First-principles data

NH$_{2}$/OH/NH-terminated a-Si$_{2}$N$_{2}$O (1.7, 3.4 and 3.4 groups/nm², respectively), etch step (*N)(*O)2SiF + HF(g) → (*N)(*O)SiF2 + *OH (HF breaking the Si-O back bond), at the reacting Si, whose initial neighbours F, O, O and N sit at 1.59, 1.62, 1.62 and 1.70 Å, with cleavage of the 1.62 Å bond, lateral cell area 1.18 nm² by r²SCAN+rVV10 (remark: one patch of a glass that a learned potential made; one site of one small amorphous model; the surface is metastable, as it has a lower form) → Hirshfeld charge at the saddle point on the Si atom taking part in the reaction 0.56 e, Hirshfeld charge at the saddle point on the F atom taking part in the reaction -0.24 e, Hirshfeld charge at the saddle point on the H atom taking part in the reaction 0.14 e